First-principles data

## Co (P63/mmc), in tension along [0001], other stresses relaxed
PBEsol results
magnetic moment (per 2-atom cell, at 0% tensile strain): 3.14 μB
magnetic moment (per 2-atom cell, at 1% tensile strain): 3.16 μB
magnetic moment (per 2-atom cell, at 2.5% tensile strain): 3.18 μB
magnetic moment (per 2-atom cell, at 5% tensile strain): 3.22 μB
magnetic moment (per 2-atom cell, at 7.5% tensile strain): 3.26 μB
magnetic moment (per 2-atom cell, at 10% tensile strain): 3.3 μB

## aluminum nitride (P6_3mc), periodically ordered alloy containing 1 O_N per 8 N lattice sites, wurtzite structure, neutral Al8N7O cell of symmetry P1, in tension along [0001], other stresses relaxed
r2SCAN results
remark: the cell distorts with no load, and only one orientation of that was followed; a metastable form, as the cell has a lower one with no load
magnetic moment (per 16-atom cell, at 12.5% tensile strain): 0.90 μB
magnetic moment (per 16-atom cell, at 13.3% tensile strain): 0.85 μB
magnetic moment (per 16-atom cell, at 13.6% tensile strain): 0.84 μB